Computed values

According to r²SCAN, a Zn atom (with a share of the trapped electrons; neighbours O at 2.01, 2.04 and 2.05 Å; nearest metal Ga at 2.46 Å; 1.75 Å from the defect) at an O vacancy holding one H (charge -1; as H on metal; the missing O was bonded to 1 Ga and 3 Zn; nearest metals Ga at 1.6 Å, Zn at 1.7 Å, Zn at 2.1 Å, Zn at 2.2 Å and Zn at 3.0 Å) in amorphous Ga-Zn oxide (Ga:Zn = 1:5) (remark: such values missed their lab check; a learned potential made the glass; it may ionize in a larger cell; metals trap two of the electrons, and in HSE06 such forms are almost never as stable as charge +1) has a quadrupole coupling C_Q of ⁶⁷Zn of -16.8 MHz and a field-gradient asymmetry η of 0.79.
At the rev-vdW-DF2 on r2SCAN+rVV10 geometries level, the reaction Si-O + H2 → Si-H + H-O of one molecule with one Si-O bond in Hf₂Si₂O₅N₂ glass (at one 1.59 Å bond picked as typical, with the attacked Si bonded to 2 O and 2 N, and the leaving O to 1 Si and 1 Hf at an angle of 171° to the bond) (remark: barely checked against measurements; a learned potential made the glass; other bonds change too; probably about 0.2 eV too low, to judge by coupled cluster on molecules; the search is unsure in glasses with a metal; the attacked bond doesn't fully break) shows a transition-state energy (relative to the free gas and the empty glass) of 2.38 eV and an activation barrier (from the molecule's lowest state beside the bond) of 2.63 eV.
According to HSE06//r2SCAN+rVV10, initially bare rutile GeO2(110), after replacing 2.8 O per nm² by S (1.07 nm² cell) (remark: sensitive to the slab's thickness) has a highest occupied level of the slab's upper half (relative to vacuum) of -7.64 eV and a lowest unoccupied level of the slab's upper half (relative to vacuum) of -5.53 eV.
According to rev-vdW-DF2, an ordered monolayer of the alkene C14H12 (Ge-H* + R-CH=CH2 → Ge-CH2CH2R*, R = biphenyl-4-yl) on Ge(100)-(2×1):H with one H per dimer Ge (3.13 molecules per nm², 2 per cell) (remark: this kind of calculation missed its lab check; such changes were mostly too negative) has a change in work function on coating (the step in the vacuum level, with no band bending) of -0.54 eV.
At the PBEsol level, the (3 -1 1) facet of cobalt (space group Fm-3m, cubic) (unreconstructed, vicinal to (100)) (remark: not checked against measurements) shows a surface energy of 2.96 J/m2.
According to HISS, interstitial H in amorphous In2O3 (in cells of 150 atoms) (mean over samples, Fermi level at the conduction band minimum, against ½H2) (remark: a learned potential made the glass; the activation energy is too high, to judge by measurements on In-Ga-Zn oxides) has a lowest formation energy plus long-range migration barrier (charge +1) of -0.03 eV.
At the LC-ωPBE-D3(BJ)/SMD//B3LYP-D4 level, the cleavage of the Sn–O bond by aqueous H₂PO₄⁻ in the Sn(OH)₃-OSn(OH)₃ cluster model of SnO₂ (3 further explicit waters, etchant at 1 mol/L, a path on which the metal first binds the new group) (remark: this method missed its lab check; no saddle was found, so a constrained structure stands in for it; includes the metal's uptake of water; the metal may hold too few waters; forms with a further bridge, which can be much lower, were left out) shows a Gibbs energy of the second transition state relative to the separated reactants (Sn-O breaks, 25 °C) of -84.5 kJ/mol.
According to rev-vdW-DF2, SiH₃Cl on Si-terminated C54 TiSi₂(111) with a preadsorbed fluorine density of 15.4 × 10¹⁴ atoms/cm² (1.36 nm² cell) (remark: the surface itself rearranges; the layer rearranges into a lower form than its reference; the layer has a lower arrangement that the search missed; may include a further rebuilding of the surface) has a Si-H bond length within the adsorbate of 1.49 Å and a Si-Cl bond length within the adsorbate of 2.07 Å.